- HfO2 on Si(001) with an interfacial SiO2 layer, Si dangling bond (backed by two Si and one O) with Sb in place of the Si (charge 0; 0.3 Å into the Si from the Si/SiO2 interface at the channel's upper face; nearest its centre are Sb at 0.0 Å, O at 2.0 Å and Si at 2.5 Å) in a stack: PBEsol on HSE06 geometries (remark: atoms' shifts narrowly missed their lab check; one small model of the interface) defect-induced initial-state Si 2p core-level shift for one atom 4.0 Å from the defect center 0.05 eV, defect-induced initial-state O 1s core-level shift for one atom 4.0 Å from the defect center 0.03 eV
- zinc blende gallium(III) phosphide (#216), N_P-Si_Ga complex, charge 0, spin 1/2, about Cs symmetry, nucleus: Si with 1 N at 1.83 Å and 3 P at 2.32 to 2.33 Å, part of the defect and with the most spin: HSE (remark: probably depends on the cell's size; the isotropic part lacks core polarization) ²⁹Si HFC Axx (principal value of smallest magnitude) -261 MHz, middle principal silicon-29 HFC value by magnitude -261 MHz, largest-magnitude principal value of the ²⁹Si hyperfine tensor -271 MHz
- In-Ga-O in the amorphous phase (In:Ga at. ratio 3:1), In atom (with a share of the trapped electrons; neighbours O at 2.06, 2.12, 2.18 and 2.38 Å; nearest metal In at 2.71 Å; 3.91 Å from the defect) at interstitial H (charge -1; as a hydroxyl; nearest metals In at 2.4 Å, Ga at 2.6 Å, In at 2.6 Å, In at 2.7 Å and In at 2.8 Å): LAK on r2SCAN geometries (remark: such values missed their lab check, which had only other elements; a learned potential made the glass; it may ionize in a larger cell; metals trap two of the electrons, and in HSE06 such forms are almost never as stable as charge +1) ¹¹⁵In quadrupole coupling C_Q (eQV_zz/h) -274 MHz, EFG tensor asymmetry 0.34
- In-Zn-O in the amorphous phase (In:Zn at. ratio 5:1), O atom (bonded to 3 In and 1 Zn; 3.42 Å from the defect) at interstitial H (charge +1; as a hydroxyl; nearest metals Zn at 2.4 Å, In at 2.6 Å, In at 2.7 Å, In at 2.8 Å and Zn at 2.8 Å): LAK on r2SCAN geometries (remark: such values missed their lab check; a learned potential made the glass) nuclear quadrupole coupling constant C_Q of ¹⁷O -0.88 MHz
- cubic ordered Mg0.125Zn0.875Se (#216), point defect Al_Zn, site 24g of an ordered alloy, 4 Se neighbours, ⟨d⟩ = 2.46 Å: DD-RSH-CAM nearest-neighbour Al–Se distance, charge state +1 2.38 Å, Al dopant offset from the lattice site at q = +1 0.01 Å
- cubic nickel monoaluminide (#221), I bound to the Ni vacancy, I coordinated by 8 Al and 6 Ni: r²SCAN QTAIM atomic charge q(I) -1.28 e, I Bader volume 24.1 Å3
- diffusion of the pair of substitutional Al and a vacancy on Hf sites in bulk monoclinic HfO2, charge -5: r²SCAN (remark: this method missed its lab check; no finite-size charge correction) E_mig 3.16 eV
- reactant complex of the gas-phase abstraction Sc(Me-amd)3 + OH → Sc(CH3NC(CH2)NCH3)(Me-amd)2 + H2O, doublet; Me-amd: N,N'-dimethylacetamidinate: PW6B95-D3(BJ)//ωB97X-D3(BJ) (remark: not checked against measurements) H − H(separated reactants) at 298 K -146.4 kJ mol⁻¹
- isolated Mg atom adsorbed at the B-type ledge of Al(111) (triangular microfacet geometry): transition-state theory on RPBE with r2SCAN+rVV10's prefactor (remark: the same calculation in r2SCAN+rVV10 missed its lab check on barriers; the prefactor is assumed, and may be tenfold off; only a scale, as the barrier is under 3 kT) exchange-mediated step-descent rate per path, 25 °C 5.4e+11 s⁻¹, exchange-mediated step-descent rate per path, 100 °C 7.5e+11 s⁻¹, exchange-mediated step-descent rate per path, 250 °C 1.1e+12 s⁻¹, exchange-mediated step-descent rate per path, 400 °C 1.3e+12 s⁻¹
- SiH2I2 adsorbed on the Si-terminated CoSi2(111) surface pre-covered by 6.3 I nm⁻², periodic surface cell of 1.12 square nanometres: rev-vdW-DF2 (remark: this method missed its lab check on clean surfaces; the layer has a lower arrangement that the search missed) Ead (negative = bound) -0.52 eV, change in adsorption energy relative to the clean surface (positive = weaker binding) 0.01 eV
- Ge(111) with a full monolayer of H in on-top sites, band of the symmetric C-H stretch of CH3 bonded to Si (3 modes per cell) at the reacting site after the step Ge-H* + SiMe3(NMe2) → Ge-SiMe3* + HNMe2, slab model with a cell area of 1.2 nm²: r2SCAN+rVV10 (remark: not checked against measurements; the product may have lower forms) surface-normal component of the infrared intensity per cell 9.4 km/mol
- non-crystalline In–Ga–Zn oxide with [In]:[Ga]:[Zn] = 1:4:1, O atom (bonded to 2 In and 1 Ga; 3.44 Å from the defect) at interstitial H (charge +1; as a hydroxyl; nearest metals Ga at 2.3 Å, In at 2.5 Å, In at 2.5 Å, Ga at 2.6 Å and Ga at 2.8 Å): r²SCAN (remark: such values missed their lab check; a learned potential made the glass) nuclear quadrupole coupling constant C_Q of ¹⁷O 5.43 MHz, EFG tensor asymmetry 0.59
- gaseous HfF4(CO), name: carbonyltetrafluorohafnium: binary-encounter-Bethe (BEB) theory on G0W0 levels//ωB97X-D3(BJ) (remark: not checked against measurements) total electron ionization (EI) cross-section maximum 10.9 Å², E(σ_max) for electron-impact ionization 111 eV
- non-crystalline In–Ga–Zn oxide with [In]:[Ga]:[Zn] = 2:3:1, O atom (bonded to 2 Ga and 1 Zn; 2.74 Å from the defect) at interstitial H (charge -1; as H on metal; nearest metals Ga at 1.6 Å, Ga at 2.3 Å, Ga at 2.5 Å, Ga at 2.7 Å and Ga at 3.0 Å): r²SCAN (remark: not checked against measurements; a learned potential made the glass; usually not the lowest form at this charge; without the cell's charged background, about 0.2 eV higher per unit of positive charge; with the core hole its sign may differ) O 1s binding energy shift in the initial-state approximation, relative to the O mean in the pristine film 0.18 eV, ΔEB(O 1s, initial state) with respect to the same site in the defect-free cell -0.54 eV
- In-Ga-O in the amorphous phase (In:Ga at. ratio 1:5), O atom (bonded to 3 Ga; 3.28 Å from the defect) at interstitial H (charge -1; as H on metal; nearest metals Ga at 1.5 Å, Ga at 2.7 Å, Ga at 2.8 Å, Ga at 2.9 Å and Ga at 3.1 Å): r²SCAN (remark: such values missed their lab check; a learned potential made the glass; usually not the lowest form at this charge; the sign means little, as η is near 1) nuclear quadrupole coupling constant C_Q of ¹⁷O -5.10 MHz, EFG tensor asymmetry 0.97
- Ti2AlC (P63/mmc), Bi on Al's site: PBEsol on r2SCAN geometries (remark: not checked against measurements) Bi impurity formation energy, referenced to bulk Bi and bulk Al -0.33 eV